Relaxed structures from a DFT study of Al on Ta's site in a stack of amorphous SiO2 between TaN(001) electrodes with 4.0 more O per nm²

They can include metastable forms and reference structures, such as a clean host or a free molecule. Learned potentials proposed many of the starting structures, and made any amorphous part.

A periodic cell (AlN65O104Si47Ta64), relaxed in r2SCAN:
281
Lattice="11.2093 0 0 0 11.2093 0 0.1542 0.5646 28.8184" pbc="T T T"
Ta 10.755 2.935 0.028
Ta 9.905 7.283 0.017
N 11.188 0.741 0.073
N 8.615 2.379 0.059
N 1.701 3.246 0.055
N 5.981 4.207 0.058
N 10.274 5.076 0.14
N 3.346 5.988 0.101
N 7.688 6.824 0.087
N 0.871 7.608 0.052
Ta 7.187 8.951 0.064
Ta 9.091 0.16 0.192
Ta 2.205 1.037 0.213
N 8.158 4.723 1.616
Ta 5.166 8.611 2.001
N 6.414 2.032 2.097
N 4.016 3.937 2.075
N 1.118 5.332 2.079
N 5.51 6.399 2.119
Ta 9.505 9.485 2.061
Ta 2.627 10.311 2.078
N 8.87 0.506 2.247
Ta 4.146 1.732 2.182
N 10.812 2.905 2.19
Ta 1.876 3.311 2.237
N 9.898 7.291 2.189
N 3.023 8.14 2.18
N 7.396 8.835 2.224
N 0.503 9.702 2.181
Ta 6.808 10.953 2.211
Ta 11.077 0.654 2.323
Ta 8.56 2.671 2.278
Ta 6.173 4.263 2.278
Ta 10.151 5.057 2.307
Ta 3.242 5.974 2.255
Ta 7.738 6.679 2.329
Ta 0.938 7.516 2.286
N 4.698 10.808 2.275
N 1.985 1.168 2.386
Ta 6.503 2.253 4.231
Ta 3.806 3.693 4.245
N 5.04 8.41 4.216
Ta 10.62 2.95 4.274
Ta 1.314 5.615 4.291
Ta 5.747 6.366 4.288
Ta 9.881 7.078 4.329
N 9.392 9.219 4.285
Ta 0.25 9.977 4.327
N 2.535 10.281 4.34
Ta 9.129 0.25 4.449
N 4.449 1.557 4.371
N 1.6 3.434 4.441
Ta 8.173 4.663 4.438
N 3.565 5.88 4.433
Ta 7.189 9.025 4.428
N 6.912 11.275 4.361
N 8.586 2.424 4.531
N 0.714 7.787 4.496
Ta 2.9 8.015 4.516
Ta 4.787 10.562 4.475
N 0.062 0.924 4.555
Ta 2.249 1.329 4.613
N 5.949 4.274 4.569
N 10.395 5.022 4.634
N 7.794 6.863 4.626
Ta 5.306 8.673 6.445
Ta 9.423 9.538 6.482
N 0.364 9.871 6.512
Ta 2.534 10.106 6.548
Ta 4.202 1.693 6.552
N 6.476 2.018 6.553
N 10.911 2.915 6.597
Ta 1.885 3.244 6.64
N 3.885 3.887 6.571
N 8.171 4.603 6.612
N 1.284 5.451 6.64
Ta 3.305 6.047 6.585
N 5.602 6.404 6.642
N 9.979 7.222 6.647
Ta 6.927 11.019 6.575
N 8.995 0.391 6.698
N 2.07 1.035 6.743
Ta 0.95 7.697 6.7
N 3.198 8.124 6.678
N 7.416 8.868 6.698
N 4.67 10.773 6.657
Ta 11.075 0.819 6.795
Ta 8.739 2.455 6.771
Ta 5.967 4.188 6.815
Ta 10.391 4.987 6.864
Ta 7.827 6.765 6.889
N 5.183 8.597 8.639
N 6.738 11.105 8.61
N 4.4 1.679 8.722
Ta 6.511 2.236 8.665
N 3.454 5.932 8.742
N 9.512 9.297 8.67
Ta 0.501 9.603 8.662
N 2.551 10.272 8.726
Ta 10.563 2.982 8.758
N 1.763 3.367 8.827
Ta 8.187 4.877 8.805
Ta 9.812 7.163 8.822
Ta 2.943 8.126 8.832
Ta 4.715 10.596 8.837
N 0.079 0.786 8.91
Ta 2.308 1.364 8.874
N 8.538 2.662 8.892
Ta 4.091 3.846 8.931
Ta 5.658 6.445 8.913
Ta 7.517 9.097 8.892
Ta 1.256 5.51 9.021
N 0.811 7.525 8.971
N 6.167 4.384 9.06
N 7.706 6.985 9.138
N 10.329 5.069 9.182
Al 10.62 0.273 10.591
O 3.154 8.286 10.714
O 7.052 9.141 10.718
O 4.633 10.814 10.731
O 2.538 1.169 10.772
O 5.254 6.681 10.816
O 0.086 9.769 10.786
O 4.359 3.653 10.85
O 8.908 11.29 10.926
O 1.504 5.407 11.005
O 9.698 7.567 11.157
O 8.184 5.285 11.624
Si 3.688 0.511 11.699
O 6.898 2.988 11.721
Si 4.193 7.539 11.702
O 9.53 3.074 11.831
O 11.27 1.187 11.918
Si 10.594 8.82 11.903
Si 5.274 3.073 12.045
Si 8.683 6.72 12.236
Si 6.619 8.935 12.254
O 4.667 1.607 12.393
Si 8.178 3.794 12.37
Si 2.073 5.541 12.511
Si 8.563 10.909 12.459
O 5.072 8.611 12.561
O 3.241 6.67 12.658
O 7.469 7.627 12.731
Si 10.223 1.944 12.834
O 9.575 9.661 12.809
O 2.931 10.786 12.787
O 7.106 10.341 12.917
O 0.367 8.128 12.961
O 2.804 4.258 13.168
O 8.988 0.979 13.342
O 5.335 4.048 13.324
O 9.627 6.421 13.489
O 0.936 5.769 13.656
O 8.336 3.885 14.005
Si 11.096 6.921 13.967
O 10.657 2.717 14.189
Si 4.03 4.392 14.214
Si 2.497 10.746 14.315
O 1.013 11.379 14.771
Si 9.41 3.225 15.103
O 4.463 5.708 15.076
O 2.102 9.331 15.119
O 3.665 11.448 15.208
O 3.716 3.223 15.28
O 10.921 7.28 15.517
O 6.104 2.227 15.834
O 8.69 1.997 15.862
Si 1.033 10.266 16.011
O 10.02 4.148 16.303
Si 4.751 2.85 16.453
O 10.859 9.621 16.533
Si 7.358 1.651 16.667
Si 4.819 5.748 16.671
O 8.598 7.952 16.746
Si 10.232 8.1 16.732
Si 3.525 11.458 16.837
O 7.121 11.267 16.86
O 6.061 6.78 16.957
O 5.206 4.239 17.172
O 1.985 10.973 17.169
O 3.996 1.73 17.351
O 3.393 6.057 17.391
O 4.585 10.421 17.474
Si 10.795 3.77 17.697
O 1.031 4.552 17.721
Si 7.252 7.662 17.668
O 10.92 2.124 17.817
Si 6.125 10.565 17.95
O 10.773 7.527 18.126
O 7.391 2.344 18.152
O 6.661 9.073 18.163
Si 2.322 5.346 18.38
O 1.925 1.929 19.002
O 9.916 4.217 18.993
O 7.726 6.907 19.013
Si 0.431 1.363 19.072
O 3.154 4.255 19.26
O 1.769 6.586 19.25
O 0.442 10.973 19.334
O 6.162 11.533 19.258
Si 0.331 7.261 19.525
Si 7.074 1.645 19.578
Si 2.733 2.881 20.001
O 8.478 1.138 20.217
O 10.983 1.89 20.448
O 10.707 6.224 20.405
O 0.49 8.611 20.353
O 3.93 1.907 20.458
Si 9.816 4.899 20.466
O 6.308 2.645 20.631
Si 7.842 6.825 20.62
Si 0.411 10.154 20.755
O 8.29 5.293 20.874
O 7.654 10.11 21.133
O 1.775 3.345 21.239
O 6.581 7.575 21.418
O 8.906 7.85 21.378
Si 8.763 11.271 21.391
O 10.225 10.589 21.466
Si 5.084 2.055 21.568
Si 0.282 2.849 21.621
O 10.402 4.024 21.689
O 1.667 10.358 21.792
Si 7.647 8.733 21.966
O 5.878 0.86 22.342
O 8.473 0.766 22.832
O 4.178 2.654 22.813
O 0.318 1.992 22.972
Si 2.201 10.261 23.334
Si 7.03 1.071 23.482
O 7.629 9.229 23.497
O 3.412 11.357 23.518
O 2.759 8.826 23.889
Si 3.65 1.687 24.045
O 7.039 2.571 24.106
O 0.89 10.525 24.232
Si 0.712 2.253 24.506
O 0.759 3.85 24.716
O 6.634 11.308 24.693
O 2.255 1.921 24.806
O 8.558 7.542 24.918
O 5.691 4.612 25.024
O 3.928 6.677 24.966
O 5.07 9.119 24.984
Si 8.34 9.133 24.956
O 10.458 5.766 25.148
Si 3.682 8.287 25.122
O 9.619 10.111 25.076
O 4.723 2.049 25.196
Si 6.014 3.037 25.286
O 10.937 1.292 25.387
Si 11.039 10.857 25.385
Si 5.926 10.277 25.701
Si 0.269 4.786 25.913
Si 4.796 5.654 25.895
Si 9.349 6.608 25.93
O 7.32 9.503 26.25
O 3.094 8.558 26.636
O 8.4 5.54 26.688
O 6.631 2.786 26.773
O 1.264 5.712 26.816
O 0.378 10.407 26.825
O 5.086 11.054 26.801
O 3.956 4.649 26.872
O 5.671 6.638 26.853
O 10.054 7.643 26.944
O 10.818 3.716 26.953
Ta 8.222 4.942 28.483
Ta 3.176 8.722 28.55
N 5.297 8.967 28.553
Ta 6.559 2.623 28.692
Ta 1.398 5.991 28.723
Ta 5.798 6.951 28.746
N 9.483 9.875 28.653
N 2.659 10.742 28.666
N 4.45 2.142 28.77
Ta 3.93 4.308 28.771
Ta 0.428 10.325 28.755
Ta 4.899 11.088 28.761
N 7.048 11.712 28.803

A periodic cell (AlN65O104Si47Ta64), relaxed in r2SCAN:
281
Lattice="11.2093 0 0 0 11.2093 0 0.1542 0.5646 28.8184" pbc="T T T"
Ta 9.861 7.313 0.041
N 6.875 11.169 0.01
N 11.171 0.753 0.119
N 8.598 2.391 0.082
Ta 10.733 2.954 0.061
N 1.679 3.26 0.094
N 5.965 4.22 0.084
N 3.336 6.005 0.116
N 7.672 6.846 0.106
N 0.851 7.628 0.078
Ta 7.186 8.986 0.11
Ta 9.079 0.188 0.226
N 10.247 5.091 0.159
Ta 2.193 1.058 0.256
N 8.127 4.745 1.635
Ta 5.138 8.636 2.029
N 6.397 2.056 2.121
N 4.005 3.942 2.105
N 1.084 5.349 2.106
N 5.489 6.419 2.141
Ta 9.495 9.488 2.084
Ta 2.609 10.326 2.107
Ta 4.126 1.743 2.212
N 10.799 2.921 2.224
N 9.887 7.294 2.223
N 3.003 8.153 2.217
N 0.49 9.735 2.229
Ta 6.798 10.976 2.236
N 8.848 0.518 2.275
Ta 8.544 2.695 2.304
Ta 1.86 3.325 2.27
Ta 6.154 4.283 2.309
Ta 10.12 5.056 2.325
Ta 3.221 5.978 2.27
Ta 0.932 7.535 2.301
N 7.372 8.853 2.261
N 4.684 10.827 2.319
Ta 11.051 0.689 2.363
N 1.966 1.18 2.435
Ta 7.722 6.701 2.352
Ta 6.487 2.276 4.259
Ta 10.63 2.955 4.324
Ta 3.776 3.73 4.284
Ta 1.307 5.645 4.296
Ta 5.717 6.386 4.305
N 5.034 8.443 4.252
N 9.377 9.239 4.306
N 6.892 0.096 4.394
N 4.419 1.594 4.404
Ta 9.819 7.091 4.386
Ta 0.225 9.998 4.39
N 2.511 10.306 4.384
Ta 9.116 0.268 4.472
N 8.577 2.446 4.544
N 1.581 3.461 4.483
Ta 8.155 4.69 4.46
N 3.54 5.929 4.473
N 0.684 7.804 4.457
Ta 7.177 9.066 4.467
Ta 4.764 10.591 4.526
N 5.924 4.296 4.594
N 10.387 5.037 4.635
N 7.742 6.892 4.637
Ta 2.891 8.063 4.566
N 0.036 0.928 4.652
Ta 2.205 1.355 4.659
Ta 5.311 8.695 6.489
Ta 9.406 9.572 6.516
Ta 4.155 1.748 6.586
N 6.438 2.047 6.571
N 3.843 3.922 6.606
N 8.166 4.63 6.629
N 1.261 5.487 6.647
N 9.982 7.289 6.609
Ta 0.994 7.715 6.617
N 0.354 9.841 6.586
Ta 2.529 10.135 6.598
Ta 6.907 11.045 6.623
N 8.993 0.436 6.707
N 10.881 2.935 6.652
Ta 1.82 3.266 6.689
Ta 3.282 6.063 6.654
N 5.59 6.439 6.653
N 3.206 8.145 6.733
N 7.412 8.896 6.735
N 4.657 10.812 6.676
N 2.055 1.058 6.811
Ta 8.729 2.489 6.779
Ta 5.955 4.232 6.839
Ta 10.394 5.062 6.884
Ta 7.827 6.786 6.897
Ta 11.105 0.789 6.966
N 4.36 1.719 8.729
Ta 6.469 2.27 8.672
N 5.204 8.604 8.678
N 9.496 9.343 8.723
N 6.741 11.139 8.656
Ta 8.198 4.916 8.832
N 3.436 5.981 8.788
Ta 9.864 7.162 8.787
N 0.847 7.639 8.798
Ta 0.424 9.86 8.819
N 2.503 10.345 8.814
Ta 4.679 10.596 8.807
Ta 2.288 1.392 8.948
N 8.475 2.682 8.863
Ta 10.463 2.988 8.869
N 1.811 3.414 8.891
Ta 5.626 6.449 8.911
Ta 2.938 8.208 8.878
Ta 7.524 9.146 8.948
Ta 4.146 3.909 8.974
Ta 1.249 5.469 8.996
N 6.21 4.404 9.077
N 7.7 7.035 9.134
N 11.186 0.943 9.222
N 10.338 5.074 9.169
O 4.686 10.797 10.72
O 5.241 6.63 10.833
O 3.212 8.324 10.752
O 7.159 9.227 10.81
O 0.225 9.592 10.811
O 2.61 1.226 10.862
O 4.585 3.535 10.863
Al 10.407 1.001 10.991
O 1.497 5.461 11.016
O 9.866 7.328 11.046
O 9.845 2.758 11.143
O 8.463 5.011 11.393
O 8.942 11.415 11.52
O 7.128 2.771 11.647
Si 3.794 0.509 11.684
Si 4.234 7.529 11.725
Si 10.764 8.571 11.805
Si 5.515 2.943 12.033
Si 8.606 3.433 11.978
Si 8.818 6.476 12.07
Si 6.766 8.76 12.298
O 0.277 0.867 12.363
O 4.825 1.517 12.443
Si 2.137 5.526 12.494
O 7.53 7.318 12.496
O 5.196 8.52 12.604
O 3.232 6.723 12.696
O 9.638 9.19 12.752
O 3.037 10.712 12.763
O 0.509 7.878 12.914
Si 8.792 10.562 12.861
O 3.008 4.261 13.01
O 7.315 9.987 13.246
O 5.55 3.918 13.324
O 9.702 6.2 13.382
O 8.917 3.486 13.593
O 1.03 5.567 13.715
Si 11.013 0.847 13.859
Si 11.144 6.712 13.913
Si 4.191 4.34 14.098
O 9.573 11.338 14.084
Si 2.663 10.595 14.269
O 10.98 2.256 14.625
O 1.008 11.18 14.697
Si 9.61 3.03 15.016
O 4.59 5.66 14.982
O 2.212 9.249 15.114
O 3.755 3.219 15.19
O 3.649 11.447 15.198
O 10.895 7.151 15.445
O 8.619 2.014 15.766
O 6.059 2.14 15.837
Si 1.121 10.075 16.049
O 10.068 4.083 16.19
Si 4.733 2.845 16.406
O 10.935 9.469 16.493
Si 7.355 1.639 16.648
Si 4.845 5.719 16.591
O 8.592 7.91 16.688
Si 10.223 7.958 16.668
Si 3.541 11.469 16.836
O 6.064 6.762 16.919
O 7.171 11.247 16.851
O 5.219 4.217 17.127
O 1.999 10.924 17.119
O 3.924 1.759 17.31
O 3.394 6.02 17.269
O 4.609 10.442 17.442
Si 10.807 3.752 17.624
O 1.045 4.527 17.64
Si 7.251 7.641 17.629
O 10.912 2.103 17.791
Si 6.159 10.559 17.93
O 7.413 2.337 18.126
O 10.754 7.405 18.067
O 6.657 9.053 18.118
Si 2.334 5.327 18.291
O 9.932 4.232 18.914
O 1.916 1.922 18.972
O 7.736 6.904 18.973
Si 0.42 1.361 19.064
O 1.789 6.582 19.15
O 3.159 4.246 19.187
O 6.167 11.534 19.226
O 0.454 10.968 19.307
Si 0.343 7.224 19.469
Si 7.08 1.648 19.56
Si 2.73 2.888 19.96
O 8.475 1.132 20.201
O 0.475 8.605 20.244
O 3.93 1.921 20.422
O 10.985 1.877 20.441
Si 9.829 4.886 20.407
O 10.754 6.192 20.381
O 6.3 2.65 20.595
Si 7.852 6.819 20.584
Si 0.403 10.13 20.728
O 8.304 5.285 20.807
O 7.652 10.095 21.105
O 1.765 3.369 21.18
O 8.919 7.841 21.336
O 6.594 7.561 21.385
O 10.215 10.574 21.426
Si 8.752 11.261 21.379
Si 5.077 2.062 21.548
Si 0.287 2.854 21.604
O 10.386 4.009 21.637
O 1.642 10.296 21.784
Si 7.659 8.719 21.946
O 5.883 0.875 22.314
O 8.462 0.76 22.815
O 4.16 2.649 22.784
O 0.34 2.024 22.962
Si 2.184 10.248 23.338
Si 7.021 1.073 23.479
O 7.647 9.216 23.47
O 3.389 11.36 23.477
O 2.746 8.825 23.909
Si 3.641 1.682 24.027
O 7.033 2.568 24.113
O 0.88 10.538 24.232
Si 0.711 2.271 24.511
O 0.759 3.863 24.739
O 6.61 11.295 24.667
O 2.253 1.923 24.794
O 8.574 7.542 24.908
Si 8.345 9.131 24.946
O 5.67 4.609 25.037
O 3.916 6.682 24.991
O 5.057 9.125 24.989
O 9.617 10.12 25.057
O 4.719 2.039 25.171
O 10.455 5.768 25.182
Si 3.671 8.293 25.153
Si 6.005 3.035 25.3
O 10.925 1.306 25.368
Si 11.03 10.869 25.395
Si 5.921 10.276 25.709
Si 0.27 4.793 25.949
Si 4.784 5.655 25.92
Si 9.346 6.621 25.952
O 7.322 9.504 26.225
O 8.384 5.56 26.704
O 3.09 8.579 26.661
O 6.607 2.787 26.788
O 1.258 5.722 26.849
O 0.354 10.437 26.842
O 5.098 11.056 26.819
O 3.942 4.649 26.894
O 5.66 6.64 26.875
O 10.822 3.711 26.978
O 10.033 7.668 26.962
Ta 8.216 4.958 28.502
Ta 3.178 8.748 28.585
N 5.307 8.979 28.58
Ta 6.544 2.641 28.722
N 9.453 9.912 28.655
N 2.636 10.763 28.696
N 4.435 2.159 28.803
Ta 3.9 4.335 28.798
Ta 1.385 6.014 28.764
Ta 5.786 6.959 28.772
Ta 0.397 10.325 28.787
Ta 4.876 11.1 28.788

A periodic cell (N65O104Si47Ta65), relaxed in r2SCAN:
281
Lattice="11.2093 0 0 0 11.2093 0 0.1542 0.5646 28.8184" pbc="T T T"
Ta 10.765 2.945 0.044
Ta 9.906 7.295 0.026
N 11.197 0.746 0.09
N 8.626 2.381 0.064
N 1.71 3.252 0.07
N 5.987 4.209 0.068
N 10.277 5.082 0.145
N 3.356 5.991 0.109
N 7.696 6.83 0.092
N 0.879 7.614 0.063
Ta 7.21 8.964 0.085
Ta 9.104 0.169 0.2
Ta 2.211 1.042 0.233
N 8.159 4.723 1.621
Ta 5.17 8.621 2.014
N 6.425 2.036 2.103
N 4.028 3.941 2.089
N 1.118 5.344 2.085
N 5.52 6.405 2.123
Ta 9.523 9.483 2.061
Ta 2.634 10.316 2.09
Ta 4.159 1.734 2.196
N 10.825 2.91 2.203
N 9.912 7.288 2.199
N 3.033 8.146 2.191
N 7.406 8.835 2.23
N 0.517 9.715 2.204
Ta 6.816 10.957 2.221
N 8.882 0.5 2.256
Ta 11.086 0.664 2.343
Ta 8.572 2.671 2.284
Ta 1.887 3.326 2.25
Ta 6.182 4.268 2.293
Ta 10.149 5.053 2.311
Ta 3.254 5.976 2.262
Ta 7.753 6.679 2.339
Ta 0.949 7.526 2.295
N 4.706 10.812 2.301
N 1.996 1.18 2.402
Ta 6.525 2.255 4.236
N 5.063 8.416 4.232
Ta 10.644 2.963 4.291
Ta 3.815 3.697 4.263
Ta 1.334 5.633 4.285
Ta 5.759 6.359 4.291
N 9.406 9.233 4.279
N 4.466 1.564 4.392
N 3.576 5.89 4.446
Ta 9.89 7.091 4.359
Ta 7.206 9.037 4.434
Ta 0.259 9.979 4.359
N 2.547 10.292 4.357
N 6.933 11.28 4.373
Ta 9.146 0.257 4.464
N 8.609 2.432 4.537
N 1.612 3.447 4.452
Ta 8.188 4.667 4.455
N 0.737 7.793 4.508
Ta 2.925 8.029 4.531
Ta 4.8 10.574 4.506
N 0.08 0.934 4.575
Ta 2.262 1.344 4.615
N 5.961 4.269 4.584
N 10.418 5.034 4.629
N 7.8 6.876 4.62
Ta 5.326 8.678 6.466
Ta 9.452 9.554 6.488
N 0.399 9.893 6.542
Ta 4.213 1.72 6.575
N 6.483 2.03 6.562
N 10.905 2.968 6.624
N 3.887 3.893 6.583
N 8.212 4.614 6.626
N 1.32 5.478 6.632
Ta 3.327 6.041 6.611
N 5.615 6.412 6.616
N 9.974 7.3 6.589
Ta 2.569 10.097 6.558
Ta 6.91 11.019 6.593
N 8.993 0.39 6.709
N 2.092 1.034 6.726
Ta 1.871 3.25 6.664
Ta 0.961 7.73 6.731
N 3.216 8.11 6.701
N 7.444 8.885 6.701
N 4.676 10.79 6.68
Ta 11.091 0.824 6.795
Ta 8.754 2.438 6.773
Ta 5.993 4.209 6.827
Ta 10.44 5.134 6.862
Ta 7.821 6.771 6.878
N 6.77 11.106 8.645
N 4.417 1.693 8.736
Ta 6.534 2.225 8.669
N 5.225 8.578 8.662
N 9.519 9.314 8.684
Ta 0.483 9.661 8.72
Ta 2.35 1.371 8.83
Ta 10.588 2.972 8.787
N 1.816 3.385 8.834
Ta 8.243 4.854 8.811
N 3.477 5.944 8.754
Ta 9.905 7.13 8.782
N 2.543 10.293 8.753
Ta 4.734 10.575 8.818
N 0.052 0.801 8.938
N 8.572 2.611 8.905
Ta 4.165 3.876 8.947
Ta 5.68 6.413 8.881
Ta 2.968 8.156 8.852
Ta 7.551 9.087 8.9
Ta 1.247 5.514 8.995
N 0.855 7.567 9.018
N 6.243 4.358 9.083
N 7.762 6.975 9.129
N 10.366 5.016 9.213
O 3.221 8.282 10.743
O 4.651 10.8 10.732
Ta 10.474 1.012 10.828
O 2.532 1.189 10.789
O 5.308 6.631 10.807
O 7.169 9.195 10.778
O 0.094 9.81 10.792
O 4.484 3.612 10.871
O 1.505 5.413 11.025
O 9.842 7.402 11.047
O 8.831 11.379 11.357
O 8.427 5.04 11.492
Si 3.712 0.521 11.649
O 9.655 2.664 11.624
O 7 2.833 11.74
Si 4.262 7.491 11.689
Si 10.722 8.679 11.765
Si 5.377 3.002 12.057
Si 8.819 6.524 12.091
Si 8.428 3.512 12.204
Si 6.74 8.772 12.264
O 0.374 0.985 12.393
O 4.695 1.562 12.425
Si 2.133 5.512 12.494
O 7.546 7.374 12.552
O 5.18 8.517 12.581
O 3.312 6.63 12.663
O 0.508 8.003 12.845
O 9.626 9.298 12.759
Si 8.71 10.619 12.794
O 2.943 10.756 12.762
O 2.884 4.21 13.108
O 7.25 10.051 13.188
O 5.426 3.957 13.361
O 9.743 6.28 13.378
O 1.063 5.715 13.731
O 8.635 3.686 13.835
O 9.482 0.317 13.923
Si 10.95 1.003 13.864
Si 11.168 6.848 13.884
Si 4.087 4.353 14.171
Si 2.578 10.668 14.271
O 10.858 2.431 14.561
O 0.905 11.318 14.731
Si 9.487 3.127 15.111
O 4.501 5.671 15.054
O 2.067 9.339 15.097
O 3.592 11.471 15.212
O 3.703 3.22 15.272
O 10.89 7.313 15.404
O 6.06 2.187 15.843
O 8.638 1.982 15.863
Si 1.022 10.181 16.065
O 10 4.13 16.295
Si 4.726 2.855 16.45
O 10.834 9.586 16.523
Si 7.32 1.635 16.681
Si 4.811 5.726 16.652
O 8.579 7.919 16.733
Si 10.206 8.029 16.675
O 7.096 11.247 16.859
Si 3.507 11.477 16.854
O 6.048 6.756 16.962
O 1.948 10.978 17.132
O 5.2 4.225 17.179
O 3.95 1.741 17.352
O 3.373 6.034 17.358
O 4.554 10.42 17.454
Si 10.776 3.758 17.694
O 1.015 4.533 17.713
Si 7.234 7.638 17.67
O 10.904 2.107 17.814
O 10.826 7.456 18.029
Si 6.104 10.547 17.951
O 6.623 9.05 18.14
O 7.357 2.325 18.159
Si 2.315 5.321 18.365
O 1.904 1.918 19.002
O 9.888 4.194 18.982
O 7.734 6.916 19.017
Si 0.404 1.368 19.094
O 3.152 4.229 19.234
O 1.764 6.554 19.249
O 0.433 10.976 19.332
O 6.127 11.513 19.253
Si 0.32 7.237 19.478
Si 7.047 1.624 19.59
Si 2.723 2.869 20.001
O 8.454 1.106 20.204
O 10.651 6.232 20.342
O 0.453 8.609 20.267
O 3.916 1.89 20.453
O 10.959 1.9 20.461
Si 9.789 4.89 20.451
O 6.283 2.629 20.63
Si 7.827 6.814 20.632
Si 0.394 10.133 20.75
O 8.263 5.273 20.86
O 7.64 10.082 21.128
O 1.763 3.35 21.223
O 6.562 7.563 21.413
O 8.89 7.825 21.404
O 10.207 10.573 21.449
Si 8.74 11.249 21.393
Si 5.062 2.039 21.58
Si 0.274 2.861 21.634
O 10.405 4.049 21.677
O 1.645 10.3 21.787
Si 7.629 8.715 21.983
O 5.866 0.848 22.342
O 8.454 0.758 22.822
O 4.149 2.642 22.808
O 0.311 2.009 22.979
Si 2.183 10.243 23.343
Si 7.015 1.064 23.493
O 7.616 9.221 23.503
O 3.386 11.354 23.493
O 2.745 8.82 23.909
Si 3.633 1.674 24.052
O 7.022 2.568 24.101
O 0.866 10.531 24.219
Si 0.701 2.257 24.525
O 0.767 3.853 24.724
O 6.628 11.3 24.697
O 2.241 1.903 24.814
O 8.574 7.534 24.907
O 5.679 4.607 25.024
O 3.927 6.678 24.978
O 5.062 9.124 24.979
Si 8.341 9.122 24.965
Si 3.678 8.287 25.148
O 9.612 10.111 25.069
O 4.716 2.039 25.187
O 10.468 5.764 25.159
Si 6.006 3.034 25.297
O 10.918 1.292 25.384
Si 11.03 10.854 25.396
Si 5.923 10.268 25.714
Si 0.282 4.789 25.931
Si 4.795 5.653 25.909
Si 9.357 6.607 25.939
O 7.319 9.49 26.246
O 8.403 5.542 26.69
O 3.103 8.566 26.656
O 6.626 2.781 26.775
O 1.276 5.717 26.826
O 0.381 10.411 26.826
O 5.091 11.053 26.811
O 3.96 4.643 26.882
O 5.676 6.636 26.859
O 10.054 7.652 26.946
O 10.835 3.71 26.961
Ta 8.226 4.941 28.489
Ta 3.195 8.738 28.583
N 5.324 8.973 28.566
N 9.484 9.889 28.642
Ta 6.569 2.623 28.707
Ta 1.408 6 28.739
N 2.661 10.754 28.675
N 4.456 2.145 28.785
Ta 3.937 4.31 28.787
Ta 5.806 6.956 28.758
Ta 0.428 10.323 28.772
Ta 4.9 11.09 28.779
N 7.055 11.717 28.811
